1. Fr2NpI6 (Fm-3m): r2SCAN+rVV10 shifted to the HSE06 gap static refractive index n(0) 2.05, electronic contribution to the dielectric constant 4.20, n(589 nm) 2.23, direct-transition absorption onset at α = 1 × 10⁴ cm⁻¹ 2.24 eV, calculated absorption onset relative to the band gap 0.09 eV, direct-transition absorption onset at α = 10 × 10⁴ cm⁻¹ 2.85 eV
2. La2CuAu (Pmc21): r2SCAN average Bader charge of La 1.30 e, average Bader charge of Cu -1.01 e, average Bader charge of Au -1.58 e
3. La2CuAu3 (Pmm2, no. 25): r2SCAN mean Bader atomic volume of lanthanum 21.9 Å3, mean Bader atomic volume of copper 18.2 Å3, mean Bader atomic volume of gold 26.4 Å3
4. K2Cu(SeO3)2 (C2/m): r2SCAN+U total magnetic moment per atom 0.00 μB per atom
5. Ce2TaWN6 (P21/c, no. 14): r2SCAN mean Bader atomic volume of cerium 16.0 Å3, mean Bader atomic volume of tantalum 9.5 Å3, mean Bader atomic volume of tungsten 9.5 Å3, mean Bader atomic volume of nitrogen 12.2 Å3
6. Sc4SbTe2Se (P2/m, no. 10): r2SCAN shortest Sc–Se bond length 2.73 Å, shortest Sc–Sb bond length 2.85 Å, shortest Sc–Te bond length 2.95 Å
7. KTlZrS3 (P21/m): r2SCAN+rVV10 average Bader charge of K 0.81 e, average Bader charge of Tl 0.58 e, average Bader charge of Zr 2.19 e, average Bader charge of S -1.19 e
8. half-Heusler YNiBi: r2SCAN energy separation ΔE to the next valence band 0.00 eV
9. C18H15AlCl3P (P-1, no. 2): r2SCAN+rVV10 shifted to the HSE06 gap static refractive index n(0) 1.78, electronic contribution to the dielectric constant 3.16, n(589 nm) 1.82, optical anisotropy Δn in the long-wavelength limit 0.118, refractive-index anisotropy at 589 nm 0.132, V_d 24
10. BiNpCl2F6 (Pmmn, no. 59): r2SCAN+rVV10 total magnetic moment per atom 0.00 μB per atom
11. Ba2CuTeS5 (Cmc21, no. 36): HSE06 calculated VBM–CBM gap 1.10 eV
12. tin (Sn) (I4/m, no. 87): r2SCAN formation energy 0.18 eV/atom [experimental value: Sn (grey, Fd-3m): formation enthalpy -2.09 kJ/mol (298 K, relative to white Sn)]
13. Ba3In2Ge3 (Cmcm, no. 63): r2SCAN PDOS(E_F) of barium 5d orbitals per eV per atom of Ba 0.21, PDOS(E_F) of indium 5s orbitals per eV per atom of In 0.016, PDOS(E_F) of indium 5p orbitals per eV per atom of In 0.072, PDOS(E_F) of germanium 4s orbitals per eV per atom of Ge 0.011, PDOS(E_F) of germanium 4p orbitals per eV per atom of Ge 0.15
14. Co2Pd9Au (P4/mmm): r2SCAN total DOS at the Fermi energy calculated with SOC 0.92 per eV per atom
15. AgScSnSe3 (Cmcm, no. 63): r2SCAN Ag-site V_zz -15.5 ×10²¹ V/m², η of the EFG at Ag 0.08, Sc-site V_zz 3.15 ×10²¹ V/m², η of the EFG at Sc 0.01, Sc quadrupolar coupling constant C_Q (absolute value) 16.8 MHz, highest Sc NQR frequency 3.59 MHz
16. Ca2MgNi2 (Immm, no. 71): r2SCAN spectral width of the hyperbolic regime 0.00 eV, mean ε2 over 800–2500 nm (interband only, no Drude term) 27
17. Ni6Ge2Si (P-62m, no. 189): r2SCAN Ge-site V_zz 8.96 ×10²¹ V/m², η of the EFG at Ge 0.00, Ge quadrupolar coupling constant C_Q (absolute value) 42.4 MHz, highest Ge NQR frequency 7.07 MHz, Si-site V_zz -0.14 ×10²¹ V/m², η of the EFG at Si 0.00
18. AgCoS2 (R-3m, no. 166): r2SCAN + spin-orbit coupling electronic band gap at the r2SCAN+SOC level 0.58 eV
19. C8H14CuN4O6 (P21, no. 4): r2SCAN+rVV10 conduction-band density-of-states effective mass 13 mₑ, N_C (300 K) 1.2e+21 cm^-3, ΔE to next CB (same spin) 0.00 eV, energy offset to the CBM of the other spin channel 2.10 eV, hole effective mass m_h* 24 mₑ, m*_DOS,h 8.4 mₑ
20. CuCdBr4 (P21/c): r2SCAN+rVV10 cell volume per atom 26.5 Å³ per atom
21. Na3Th(PO4)(P2O7) (P-1, no. 2): r2SCAN incompressibility 69 GPa
22. TiV5Mo2 (I4/mmm, no. 139): r2SCAN mean ε2 over 800–2500 nm (interband only, no Drude term) 40
23. In8GaBi2 (Immm, no. 71): r2SCAN ε″ (interband, 3 eV) 8.5, ε″ (interband, 5 eV) 2.2
24. FrAuGa (Cmce, no. 64): r2SCAN wavelength of the reflectance dip 690 nm, reflectance at the local minimum of the reflection spectrum 37 %